DFT results

Lu3Zn4Si2 (P-62m) was studied in DFT-PBEsol, where its energy of formation equals -0.58 eV/atom.
LaPtSbO₆ (P-31m, no. 162) was studied in SevenNet-0 (machine-learned potential), where its energy of formation equals -1.77 eV/atom.
Fe7Ge (I4/mmm) was studied in RPA@PBEsol (remark: doubtful: it includes the strain energy of another functional's geometry), where its energy of formation equals -0.07 eV/atom.
Within PET-MAD-S 1.6+D3(BJ) (machine-learned potential), Cs2MgI4 (P21/m) is found to have an energy of formation of -1.80 eV/atom.